Calculated properties

We ran r2SCAN on tetragonal BaTaNbO6 in P4mm and found that its atomic volume is 14.4 Å³/atom.